When hexagonal Hf<sub>2</sub>VC (P6<sub>3</sub>/mmc) is calculated with PET-OMat-S (machine-learned potential), the lowest optical-branch frequency at the BZ center (negative for an imaginary mode) is 35.69 cm-1.

When tetragonal Co<sub>4</sub>Si (I4/m) (-0.5% uniaxial deformation along [001]) is calculated with MACE-MPA-0 (machine-learned potential), the lowest optical-branch frequency at the BZ center (negative for an imaginary mode) is 169.0 cm-1.

We ran MACE-MPA-0 (machine-learned potential) on hexagonal TaRhP (P-62m) and found that its lowest optical-branch frequency at the BZ center (negative for an imaginary mode) is 78.10 cm-1.

We ran DFT (PBEsol) on tetragonal TiZnBi (I4/mmm) (+5.4% [110]/[001] shear strain) and found that its lowest optical-branch frequency at the BZ center (negative for an imaginary mode) is 66.51 cm-1.

When tetragonal CrAg<sub>8</sub> (I4/mmm) is calculated with r2SCAN meta-GGA, the lowest optical-branch frequency at the BZ center (negative for an imaginary mode) is 89.99 cm-1.

When Rh3Pt3Au2Zn4 (I4/mmm) (-1.6% uniaxial strain along [001]) is calculated with DFT (PBEsol), the lowest optical-branch frequency at the BZ center (negative for an imaginary mode) is 71.41 cm-1.

We ran DFT (PBEsol) on tetragonal LiBaP (P4/nmm) and found that its lowest optical-branch frequency at the BZ center (negative for an imaginary mode) is 73.16 cm-1.

We ran GFN1-xTB (tight binding) on InB4P3As2 (Imm2) and found that its lowest optical-branch frequency at the BZ center (negative for an imaginary mode) is -105.3 cm-1.